Simulation summary

Crystal, Symmetry, System, Method, E_strain [meV atom⁻¹], avg. in-plane stress (+ = tension) [GPa]
BeGeN₂, I4̄2d, ε_biax = +0.8% in the (100) plane, PET-MAD-S 1.6 (machine-learned potential), 1.356, 2.855
Mo₂WSTe₃Se₂, Cm, "+3% (001) biaxial strain, out-of-plane dimension fixed", BEEF-vdW, 20.72, 4.327